- Al4SiC4 in P63mc: r²SCAN cohesive energy 5.59 eV/atom
- Hf<sub>5</sub>ZrON<sub>4</sub> in Cm: r²SCAN cohesive energy 7.25 eV/atom, states at Fermi level 0.343 per eV per atom
- ZrNbO<sub>4</sub>F in P222<sub>1</sub>: r²SCAN cohesive energy 6.68 eV/atom
- Cu2SnSe2S in Cc: r2SCAN+rVV10 cohesive energy 3.73 eV/atom, states at Fermi level 0.007 per eV per atom